First-principles data

| Crystal | Space group | Theory | Remark | ΔE_mix vs. Pmm2 CdHg₃STe₃ and Pmm2 CdZn₃STe₃ [meV/atom] |
|---|---|---|---|---|
| Cd₂Zn₅HgS₂Te₆ | Amm2 | TPSSh | doubtful: it includes the strain energy of another functional's geometry | 1.912 |
| Cd₂ZnHg₅S₂Te₆ | Cm | PBEsol+D3 | doubtful: it includes the strain energy of another functional's geometry | 0.039 |